First-principles data

RS-DDH gives ordered Mg1.5Zn0.5SiO4 in Cm, monoclinic ([001] axis strained uniaxially by +3%) a theoretical band gap of 6.68 eV.
r²SCAN predicts that CaRbCsCl4 in I4mm, tetragonal (biaxially strained by -1.2% in the (001) plane) has a lowest optical phonon at the zone centre (negative if imaginary) of 32.54 cm⁻¹, a mean electronic relative permittivity of 2.439, a long-wavelength refractive index (mean over directions) of 1.562 and a birefringence (extraordinary less ordinary index) of -0.002.
SG4 predicts that Sb6S3Se2Te4 in Cm, monoclinic (remark: doubtful: it includes the strain energy of another functional's geometry) has a formation energy of -0.13 eV per atom.
PET-OMat-S (machine-learned potential) gives Al2AgLiTe4 in I-42m, tetragonal an elastic constant C44 of 17.56 GPa, a highest zone-centre vibration of the computed cell of 350.6 cm⁻¹, a Poisson's ratio (Hill average) of 0.315, a longitudinal speed of sound in a polycrystal of 3.462 km/s, a transverse speed of sound in a polycrystal of 1.801 km/s and an elastic Debye temperature of 191.5 K.